Calculated properties

rev-vdW-DF2 run on AlAsSiS [P3m1] finished: heat of formation = -0.53 eV/atom
r²SCAN run on CrGaBr₂F [P4/mmm], spin polarisation off finished: calculated VBM–CBM gap = 0.00 eV